Computed values

Compound & Symmetry & Functional & Result \\
\hline
ScGaIn4P6 & Pmm2 & PET-OMAD-S (machine-learned potential) & VRH shear modulus G 24.02 GPa; Young's modulus (Voigt–Reuss–Hill average) 64.35 GPa; isotropic Poisson ratio (VRH) 0.339; polycrystalline P-wave velocity 4.799 km/s; S-wave velocity of the polycrystalline material 2.366 km/s; Debye temperature from elastic constants 272.3 K \\
PbSc4Te3 & Pm-3m & DFT-PBEsol & mass density 6.457 g/cm3; average nearest-neighbor distance 2.914 Å; a-axis length 5.828 Å; average nearest-neighbor distance at the 6-coordinate Pb site 2.914 Å \\
selenium monosulfide (SeS) & P1 & HSE06+D3 & calculated bandgap 2.7 eV \\
Sr2HfNbO6 & P4/mmm & MACE-MPA-0 (machine-learned potential) & VRH shear modulus G 82.74 GPa; Young's modulus (Voigt–Reuss–Hill average) 212.1 GPa; elastic constant C11 330.6 GPa; elastic constant C12 74.88 GPa; elastic constant C13 82.28 GPa; elastic constant C33 318.2 GPa \\